substitutional Ta on the Al site at the 180° domain wall lying in the (11-20) plane of wurtzite AlN, armchair-type IDB, defect with net charge +2e, defect coverage of one per 107 Å², planar wall displacement by HSE06 on r2SCAN+rVV10 geometries (remark: not checked against measurements; uncorrected for its images' field, which can attract the wall) -> energy barrier for the DW to step through the point defect, easy direction of motion 1.616 eV, activation energy for the domain wall to step through the defect (harder direction) 1.616 eV, overall energy barrier for the domain wall to pass the defect, easier direction 2.053 eV, maximum cumulative energy rise as the domain wall passes the defect, harder direction 2.053 eV
B in place of Al at the 180° domain wall on (11-20) in wurtzite AlN, the armchair inversion boundary, charge 0, one defect per 107 Å² of wall, wall moving held flat by r2SCAN on r2SCAN+rVV10 geometries (remark: not checked against measurements) -> energy barrier for the DW to step through the point defect, easy direction of motion 2.004 eV, activation energy for the domain wall to step through the defect (harder direction) 2.004 eV, overall energy barrier for the domain wall to pass the defect, easier direction 2.267 eV, maximum cumulative energy rise as the domain wall passes the defect, harder direction 2.267 eV, domain-wall propagation barrier in the absence of the defect, at equal wall area 2.048 eV